DFT-HSE06 run on MnN2O2 (P21/m) finished: calculated E_gap = 3.90 eV